First-principles data

Crystal & Space group & observed & Method & Calculated band gap [eV] \\
\hline
Tl2SiS3 & P-1, #2 & band gap 2.6 eV & r2SCAN & 2.4 \\